We ran DFT-r2SCAN on a BaCuBiSe₃(010) slab (P2₁/m, No. 11) (8.3 Å film) and found that its surface energy is 0.42 J/m2.
When the point defect Zn_In in a sheet of InGeS₃ (1 in 8) is calculated with DFT-PBEsol, the substitution energy is 1.33 eV.
We ran r2SCAN+D3(BJ) on the point defect As_Pd in TiPd₂ (I4/mmm, No. 139) (1 in 18) and found that its density of states within about 0.4 eV of the Fermi level is 0.509 states/eV per atom.
When the neutral point defect Vac_V in VMo₂ (Cmcm, No. 63) (36-atom cell, Mo-rich) is calculated with DFT-r2SCAN, the formation energy is 3.59 eV.
We ran HISS on the (100) surface of SrCo2Ga2 (P4/nmm) (4.2 Å film) (remark: doubtful: it includes the strain energy of another functional's geometry) and found that its surface energy is -0.12 J/m2.
When Rb₂CaNiF₆ (Fm-3m, No. 225) is calculated with DFT-PBEsol (remark: doubtful), the calculated widest gap near the Fermi level is 2.024 eV.
We ran DFT-HSE06 on La₂IrO₅ (I-4, No. 82) and found that its density of states within about 0.4 eV of the Fermi level is 0.046 states/eV per atom, its spin polarisation near the Fermi level is 38.33 % and its largest spin moment on one atom is 1.327 μB.
When NaHgPS₄ (I-4, No. 82) is calculated with DFT-HSE06 (remark: doubtful: it includes the strain energy of another functional's geometry), the formation energy is -0.54 eV/atom.
When a Cd₃Zn₂S₃Te₂(010) slab (Cm, No. 8) (4.2 Å film) is calculated with HISS, the electron affinity is 3.08 eV.
When Al₆AsSb₅ (C2, No. 5) is calculated with DFT (LDA), the calculated band gap is 1.02 eV.
When a TaMoSi₂C₄(11-20) slab (P3m1, No. 156) (4.7 Å film) is calculated with DFT-r2SCAN, the density of states within about 0.2 eV of the Fermi level is 0.248 states/eV per atom.
When a Mg₂PdSn₂(001) slab (I4₁/amd, No. 141) (9.8 Å film) is calculated with N12, the surface energy is 0.82 J/m2.
We ran DFT-HSE06 on a Fr₂Ni₃S₄(110) slab (Fmmm, No. 69) (10.1 Å film) and found that its ionization energy is 3.80 eV.
We ran DFT (LDA) on a MgAg₂Cu(100) slab (I-4m2, No. 119) (3.9 Å film) (remark: doubtful) and found that its work function is 4.33 eV.
When the neutral point defect Pb_Te in Pb₄S₂SeTe (C2, No. 5) (32-atom cell, from the pure elements) is calculated with TM (remark: doubtful: it includes the strain energy of another functional's geometry), the formation energy is 2.47 eV.
When the point defect S_O (2-fold site) in ZnP₂O₄H₄ (Pmma, No. 51) (1 in 16) is calculated with r2SCAN+D3(BJ), the lattice constant a is 6.392 Å, the lattice constant b is 5.359 Å, the lattice constant c is 7.732 Å, the mean distance from the doped site to its nearest neighbour is 1.982 Å and the change in volume per atom is 7.098 %.
We ran DFT-r2SCAN on Ti₃Mo₂Pt (P4/mmm, No. 123) and found that its density of states within about 0.4 eV of the Fermi level is 0.946 states/eV per atom.
When Li substituting for Ge (next to 3 Se and 3 Te) in Sn2Ge2SeTe3 (R3m) (1 in 8) is calculated with DFT-PBEsol, the substitution energy is -1.50 eV.
We ran DFT-PBEsol on the neutral point defect Zr_Mg in MgZr₂Sn (I4/mmm, No. 139) (36-atom cell) and found that its density of states within about 0.4 eV of the Fermi level is 0.690 states/eV per atom.
When TaNbCl₆Br₂ (C2, No. 5) is calculated with rev-vdW-DF2, the calculated band gap is 0.98 eV.
When Cd substituting for Zn in ZrCo2Zn (P4/mmm) (1 in 8) is calculated with DFT-r2SCAN, the lattice constant a is 4.053 Å, the lattice constant c is 3.292 Å, the mean distance from the doped site to its 12 nearest neighbours is 2.748 Å and the change in volume per atom is 1.343 %.
When the point defect Zn_In in H₂InAsO₅ (P-1, No. 2) (1 in 4) is calculated with PET-OMat-S (machine-learned potential), the substitution energy is 2.18 eV.
When the neutral point defect Zrᵢ in Hf₃ZrIn₃ (P6₃/m, No. 176) (28-atom cell, from the pure elements) is calculated with DFT-PBEsol, the formation energy is 3.87 eV.
We ran DFT-r2SCAN on a neutral Li vacancy (3-fold site) in Li2MgCoF6 (R3) (40-atom cell) and found that its calculated widest gap near the Fermi level is 1.586 eV and its calculated gap between filled and empty levels is 0.000 eV.